* diamond cubic elemental silicon, substitutional Pt atom, charge +1, spin 1/2, about C3v symmetry, nucleus: Si with 4 Si at 2.35 to 2.36 Å, 5.88 Å from the atom with the most spin, mean of 3 alike: DD-PBE0 on HSE06 geometries spin density integrated over the atom's Voronoi cell 0.010 electrons